Simulation summary

amorphous InGaZnO4, In atom (bonded to 5 O; 3.86 Å from the defect) at interstitial H (charge -1; as H on metal; nearest metals Zn at 1.7 Å, In at 1.9 Å, Zn at 2.7 Å, In at 2.9 Å and Ga at 3.3 Å); r²SCAN (remark: such values missed their lab check, which had only other elements; a learned potential made the glass; usually not the lowest form at this charge; includes a lasting rearrangement of the glass); ¹¹⁵In NQCC (C_Q): -97 MHz; electric-field-gradient (EFG) asymmetry η: 0.24